Al(dmap)(CH3) adsorbed on Al-terminated θ-CuAl2(001) precovered with 10.9 O per nm², 1.83 nm² cell, dmap: 1-dimethylamino-2-propoxide / rev-vdW-DF2 (remark: the surface itself rearranges; the layer rearranges into a lower form than its reference) / Al-N bond length within the adsorbate: 2.27 Å / C-N bond length within the adsorbate: 1.48 Å
Al(dmap)Cl adsorbed on Al/Ni-terminated NiAl(110), dmap: 1-dimethylamino-2-propoxide / rev-vdW-DF2 / Al-N bond length within the adsorbate: 2.12 Å / longest C-N bond length within the adsorbate: 1.50 Å / Al-Cl bond length within the adsorbate: 2.19 Å